Simulation summary

Crystal, System, Theory, Remark, Quadrupole coupling C_Q of ⁷¹Ga [MHz]
"InGaZnO4 (amorphous, low density, 5.24 g/cm³)", "Ga atom (bonded to 4 O at 1.82 to 1.88 Å), defect-free quenched configuration #6", LAK on r2SCAN geometries, such values missed their lab check; a learned potential made the glass, 11.4